Crystal, Case, Functional, Remark, Lowest helium-ion bombardment energy capable of producing the threshold recoil [eV], Lowest neon-ion bombardment energy capable of producing the threshold recoil [eV], Lowest argon-ion bombardment energy capable of producing the threshold recoil [eV], Lowest krypton-ion bombardment energy capable of producing the threshold recoil [eV], Lowest xenon-ion bombardment energy capable of producing the threshold recoil [eV], Critical electron-beam energy for recoil ejection [keV]
bare β-Si3N4(10-10), "recoil ejection of N from the surface, kick along the outward normal to the N atom, which has 2 N-Si bonds to the surface and is outermost, 1.32 nm² cell at 0 K", r²SCAN molecular dynamics, "not checked against measurements; from the kinematics of one elastic head-on hit from behind, so not a sputtering threshold", 14.1, 10.0, 12.6, 19.8, 27.9, 58.7
"initially bare W(110), then modified (added F: 3.5 per nm²)", "recoil ejection of F from the surface, kick along the outward normal to the F atom, which has 2 F-W bonds to the surface and is outermost, 0.85 nm² cell at 0 K", r²SCAN molecular dynamics, "this method missed its lab check on differences between elements' cohesive energies; from the kinematics of one elastic head-on hit from behind, so not a sputtering threshold", 9.26, 5.33, 6.09, 8.83, 12.0, 44.2
"bare Si(100), with buckled dimers (p(2×2))", "recoil ejection of Si from the surface, kick along the outward normal to the Si atom, which has 4 Si-Si bonds to the surface and lies 1.46 Å below the highest atom, 1.18 nm² cell at 0 K", r²SCAN molecular dynamics, "this method missed its lab check on differences between elements' cohesive energies; it probably has to squeeze past another atom; from the kinematics of one elastic head-on hit from behind, so not a sputtering threshold", 23.4, 10.5, 10.5, 13.6, 17.6, 117
clean Si0.5Ge0.5(100) p(2x2) slab with tilted dimers, "recoil ejection of Ge from the surface, kick 25° from the outward normal at a random open azimuth to the Ge atom, which has 2 Ge-Ge and 1 Ge-Si bonds to the surface and is outermost, 1.22 nm² cell at 0 K", r²SCAN molecular dynamics, "not checked against measurements; from the kinematics of one elastic head-on hit from behind, so not a sputtering threshold", 33.0, 9.59, 7.13, 6.56, 7.11, 183
rearranged form of α-cristobalite SiO2(101) with NH2, "recoil ejection of O from the surface, kick along the outward normal to the O atom, which has 2 O-Si bonds to the surface and lies 2.29 Å below the highest atom, 1.63 nm² cell at 0 K", r²SCAN molecular dynamics, "not checked against measurements; from the kinematics of one elastic head-on hit from behind, so not a sputtering threshold", 18.3, 11.9, 14.4, 21.8, 30.3, 79.4